DFT results

Crystal & Space group & Case & Theory & Remark & Result \\
\hline
hexagonal HfCo$_6$Ge$_6$ & P6/mmm & - & DFT-LDA & - & density of states within about 0.4 eV of the Fermi level 0.718 states/eV per atom \\
MnNi2Al4 & R-3m & - & PET-OMat-S (machine-learned potential) & without LO-TO splitting & highest zone-center phonon 359 cm-1 \\
triclinic NiAg$_2$Cu$_2$Ir$_2$ & P1 & Cm order with 82% unlike pairs & DFT (PBEsol) & - & computed band gap 0.00 eV \\
Hf2MoS6 & R-3 & at 2 GPa & r2SCAN+rVV10 & doubtful & density of states within about 0.2 eV of the Fermi level 0.328 states/eV per atom \\
tetragonal NbCo$_3$Al$_2$ & P4/mmm & - & SevenNet-0 (machine-learned potential) & - & shear modulus (Hill average) 40.46 GPa; Young's modulus (Hill average) 113.6 GPa; elastic constant C11 216.0 GPa; elastic constant C12 170.6 GPa; elastic constant C13 195.4 GPa; elastic constant C33 252.8 GPa \\
tetragonal Rb$_2$GeBr$_4$ & I4/mmm & - & PBE0 & - & volume 37.5 Å³/atom \\
monoclinic C$_{10}$H$_6$Tl$_2$F$_4$N$_4$ & C2/m & at 3 GPa & HSE06+D3(BJ) & doubtful & hole mass (harmonic mean over directions) 2.107 m_e \\
orthorhombic Ni$_2$Ag$_6$In & Immm & - & MACE-MPA-0 (machine-learned potential) & without LO-TO splitting & highest zone-center phonon 159 cm-1 \\
Pb3CdSe4 & P4/mmm & - & DFT (r2SCAN) & - & volume 28.1 Å³/atom \\
VCd12 & Im-3 & - & DFT (r2SCAN) & - & magnetic moment 0.24 μB/atom \\
tetragonal Ag$_2$CoSnS$_4$ & I$\bar{4}$ & +1% biaxial strain in the (001) plane & PBEsol+DMFT & - & largest lasting moment of a d shell in the paramagnet 2.778 μB; largest instantaneous moment of a d shell 2.833 μB \\
rhombohedral CuSb$_2$PtO$_6$ & R3 & - & MACE-MPA-0 (machine-learned potential) & - & shear modulus (Hill average) 12.67 GPa; Young's modulus (Hill average) 34.19 GPa; elastic constant C11 111.3 GPa; elastic constant C12 76.10 GPa; elastic constant C13 8.58 GPa; elastic constant C33 31.67 GPa \\